First-principles data

We ran ωB97M-V//ωB97X-D3(BJ) on the gas-phase addition MoO2I2 + HCl → MoO(OH)ClI2 and found that its transmission coefficient κ (Eckart tunneling, highest TS, 100 °C) is 2, its transmission coefficient κ (Eckart tunneling, highest TS, 200 °C) is 1.5, its transmission coefficient κ (Eckart tunneling, highest TS, 300 °C) is 1.3 and its transmission coefficient κ (Eckart tunneling, highest TS, 400 °C) is 1.2.
We ran ωB97M-V//ωB97X-D3(BJ) on the homogeneous gas reaction MoO$_2$F$_2$ + SiH$_3$ → MoO$_2$F + SiH$_3$F (abstraction route) and found that its transmission coefficient κ (Eckart tunneling, highest TS, 100 °C) is 1, its transmission coefficient κ (Eckart tunneling, highest TS, 200 °C) is 1, its transmission coefficient κ (Eckart tunneling, highest TS, 300 °C) is 1 and its transmission coefficient κ (Eckart tunneling, highest TS, 400 °C) is 1.